DFT results

Formula, Space group, System, Theory, Remark, Result
α-cristobalite SiO2(101) with 4.9 single silanols per nm², -, "O atom (in C6H20Hf2N3O3; bonded to H and Hf; accepting an H bond from O) of the adsorbed product of the step Hf-O-H* + Hf(NMe2)4 → Hf-O-Hf(NMe2)3* + HNMe2 (earlier: HfCl4 binds at O-H and loses Cl as HCl, then H2O replaces the grafted group's Cl with OH, releasing HCl (three times)), coverage 0.61 per nm²", HSE06 ΔSCF on r2SCAN+rVV10 geometries, "its lab check passed, but had no case like this; the product may have lower forms", O 1s core-electron binding energy (CEBE) from the adsorbate-free substrate's vacuum level on a scale anchored to one measured line 537.92 eV; O 1s CLS relative to the substrate component -0.04 eV
the gas-phase dissociative ionization e⁻ + TeBr4 → TeBr3 + Br⁺ + 2 e⁻, -, -, ωB97M-V//ωB97X-D3(BJ), not checked against measurements, thermochemical threshold at 0 K 13.42 eV
InAs (F-43m) with Se on 6.25% of the As sites (1.1×10²¹ cm⁻³), -, "periodic array of neutral dopants, at the undoped r2SCAN+rVV10 lattice, no spin-orbit coupling", TASK on r2SCAN geometries, the same calculation in HSE06 missed its lab check; the sampled k-points may miss some valleys, "absorption-edge blueshift for the pristine host with as many added electrons and a uniform compensating background 1.499 eV; optical mass m_opt with the donors replaced by host atoms and jellium at the same free-electron count 0.272 m_0; unscreened ħω_p (undoped host, same electron count, jellium background) 2.38 eV"
"Si(100)-(2×1), with one H on each dimer atom", -, "C atom (in C5H6F3O2; bonded to 3 H and C) of reacted trifluoroacetylacetone (enol) (turned into C5H6F3O2 (with H from the slab, on Si)), coverage 0.85 per nm²", PBEsol ΔSCF on r2SCAN+rVV10 geometries, "its lab check passed, but had no case like this; other products may be lower", C 1s core-electron binding energy (CEBE) from the adsorbate-free substrate's vacuum level on a scale anchored to one measured line 289.92 eV
reaction Ru(EtCp)(dmpd)* + O* → Ru(dmpd)* + cyclo[C(CH2CH3)(O)CHCHCHCH]* on Ru(0001) precovered with 5.0 O per nm², -, "1.59 nm² cell, dmpd: 2,4-dimethylpentadienyl", optB88-vdW//rev-vdW-DF2, "the same calculation in rev-vdW-DF2 missed its lab check on clean surfaces' barriers; a lower path, on which other bonds change too, may exist; DFT didn't follow the whole path", "ETS − EIS, with the reactants adsorbed separately as the initial state 1.89 eV"
monoclinic HfO2, P21/c, "interstitial C, net spin 0 μB at charge +4 and 1 μB at charge +3, in a metastable form at charge +3", DFT-HSE06, one charge is never the lowest (negative U); such energies were too low in their lab check, "vertical excitation energy from the defect level to the CBM, initial charge state +3 2.46 eV"
Sn-alloyed polar Pca2₁ ZrO₂ with Sn on 12.5% of cation sites, -, "unstressed, one Zr₂₈Sn₄O₆₄ special quasi-random structure, single-domain, long axis labelled 1, positive 3 along the polarization relative to the fluorite parent phase", r2SCAN+rVV10, not checked against measurements, "d33 -5.3 pm/V; d31 -11.2 pm/V; d32 -2.3 pm/V; d15 -6.0 pm/V; d24 5.0 pm/V; film piezoelectric modulus d33,f under substrate clamping, along c -7.62 pm/V"
ferroelectric o-phase (Pca21) Hf₀.₅Zr₀.₅O₂ (001) layer between two grounded O-terminated RuO₂ (100) contacts, -, "8 cation planes thick, ordered alloy, rutile RuO2 strained to fit the film, abrupt single-domain model, polarization counted from cubic fluorite, planes counted from the interface that the polarization points away from", r2SCAN+rVV10, not checked against measurements; the film became distorted at an interface, DOS at the Fermi level in cation layer 1 0.055 per eV per cation; DOS at the Fermi level in cation layer 2 0.0032 per eV per cation; DOS at the Fermi level in cation layer 3 0.00046 per eV per cation; DOS at the Fermi level in cation layer 4 3.2e-05 per eV per cation; DOS at the Fermi level in cation layer 5 1.6e-05 per eV per cation; DOS at the Fermi level in cation layer 6 0.00017 per eV per cation